First-principles data

- Br3In2P3Si2, isolated sheet, keeping the Al2Si2P3Br3 lattice: N12-SX calculated smallest direct gap 2.229 eV
- strontium hafnium antimonide (SrHfSb2) (R-3m): r2SCAN density 7.032 g/cm³, mean distance to the nearest neighbour 3.034 Å, lattice constant a 4.289 Å, lattice constant c 22.67 Å, mean distance from the Hf site to its 6 nearest neighbours 2.946 Å
- AsFO (Pnma): rev-vdW-DF2 formation energy -1.67 eV/atom
- intermetallic Y2PdZn (P4/mmm): r²SCAN-L density of states within about 0.2 eV of the Fermi level 0.635 states/eV per atom, mean Fermi velocity 4.500 10⁵ m/s
- intermetallic MgZrPd2 (Cmmm): HSE06 (remark: doubtful: it includes the strain energy of another functional's geometry) formation energy -0.78 eV/atom
- titanium iron rhodium germanide (TiFeRhGe) (F-43m): r2SCAN (remark: without LO-TO splitting) highest zone-center phonon 242 cm-1
- As3P2SbSc6 (Cm): r2SCAN formation energy -1.55 eV/atom
- intermetallic BaAuSn (P63/mmc): PET-OMat-S (machine-learned potential) volume 33.0 Å³/atom
- Sn4Hg2S3Te3 (Pm): PBEsol volume 28.6 Å³/atom
- ZrSe3 (Cmcm), -3% biaxial strain in the (010) plane: rev-vdW-DF2 density of states within about 0.2 eV of the Fermi level 0.258 states/eV per atom, energy relative to the unstrained cell 13.22 meV/atom, mean in-plane stress, positive in tension -2.940 GPa
- ordered Cd0.4Zn0.6S0.8Te0.2 (R3m), keeping the Mg2Zn3S4Te lattice: HSE06 calculated smallest direct gap 0.559 eV, median energy of the optical transitions 6.431 eV
- Ba2CuSi2O7 (P-421m), at 4 GPa: AK13 largest spin moment on one atom 0.684 μB
- GePt3RuSi3 (R3): MACE-MPA-0 (machine-learned potential) lowest optical phonon at the zone centre (negative if imaginary) 56.11 cm⁻¹
- GePd2Se6 (C2/m): r²SCAN+D3(BJ) formation energy -0.30 eV/atom
- 1T-NbSe2, [0001], [11-20] shear strain component = +4.5%: LDA density of states within about 0.2 eV of the Fermi level 0.609 states/eV per atom, mean Fermi velocity 4.537 10⁵ m/s
- intermetallic MnCr2Co3 (C2/m): HISS volume 10.1 Å³/atom
- TiZrW2C4 (P2/m): AM05 (remark: doubtful: it includes the strain energy of another functional's geometry) formation energy -0.45 eV/atom
- intermetallic YV2Al4 (I4/mmm): SOGGA calculated band gap 0.00 eV
- strontium hafnium tin oxide (Sr3HfSnO7) (I4mm): r2SCAN density 6.432 g/cm³, mean distance to the nearest neighbour 2.173 Å, lattice constant a 4.088 Å, lattice constant c 20.77 Å, mean distance from the Sr site to its first shell of neighbours 2.813 Å
- tin telluride (SnTe) (I4/mmm): r²SCAN+rVV10 density 6.236 g/cm³, mean distance to the nearest neighbour 2.934 Å, lattice constant a 4.481 Å, lattice constant c 13.06 Å, mean distance from the Sn site to its 6 nearest neighbours 3.181 Å [observed: SnTe (Fm-3m): density = 6.5 g/cm³]
- calcium phosphide (Ca5P8) (C2/m), +2% (001) biaxial strain, out-of-plane dimension fixed: HSE06 electron effective mass 0.49 m_e
- HgInPTe (R3m): PET-OMat-S (machine-learned potential) bulk modulus 42 GPa
- C2Ge3PbSi14 (Pm), (100) in-plane biaxial strain of -2%: PET-MAD-S 1.6 (machine-learned potential) volume 19.0 Å³/atom
- lithium oxide (Li2O) (Pnma), +3% (100) biaxial strain, out-of-plane dimension fixed: MN15 calculated smallest direct gap 8.584 eV
- Pb2HgSe2Cl2 (C2/m): r2SCAN formation energy -0.77 eV/atom
- cesium indium bismuth iodide (Cs2InBiI6) (R3), [1-100], [0001] shear strain component = +0.75%: SevenNet-0 (machine-learned potential) (remark: doubtful: it relaxed to a cell whose proportions differ from the given one's by over 8%) energy relative to the unstrained cell 0.030 meV/atom, shear stress 0.031 GPa
- BrClCuO2Pb2 (I4mm): MACE-MPA-0 (machine-learned potential) elastic constant C44 6.08 GPa, Poisson's ratio (Hill average) 0.262, longitudinal speed of sound in a polycrystal 2.562 km/s, transverse speed of sound in a polycrystal 1.454 km/s, elastic Debye temperature 174.1 K
- ordered YGa0.5Al0.5N2 (C2/m), under uniaxial strain of -0.5% in the [010] direction: TASK calculated band gap 2.02 eV
- intermetallic MoMn3Pd12 (P4/mmm): SevenNet-0 (machine-learned potential) shear modulus (Hill average) 41.41 GPa, Young's modulus (Hill average) 111.9 GPa, elastic constant C11 157.9 GPa, elastic constant C12 110.8 GPa, elastic constant C13 109.6 GPa, elastic constant C33 149.0 GPa
- intermetallic Pd2AgCu2In (P-6m2), at a pressure of 16 GPa: PET-OMat-S (machine-learned potential) volume 14.1 Å³/atom
- intermetallic InBi (P4/nmm), -3.6% (100) biaxial strain, out-of-plane dimension fixed: HSE06 calculated band gap 0.00 eV
- Al4N2PAs (Pmm2): HSE06+D3(BJ) calculated band gap 0.51 eV